DFT results

We ran ωB97X-D3(BJ) on the product complex of the gas-phase ligand exchange TaI5 + Al(CH3)3 → Ta(CH3)I4 + Al(CH3)2I (singlet) and found that its d(Ta–I) for the bond broken by the reaction is 2.88 Å, its Mayer bond order of the reaction's scissile Ta–I bond is 0.72, its d(Al–C) for the bond broken by the reaction is 3.93 Å, its Mayer bond order of the reaction's scissile Al–C bond is 0.00, its d(Ta–C) for the bond formed by the reaction is 2.17 Å and its MBO of the Ta–C bond that forms in the reaction is 1.14.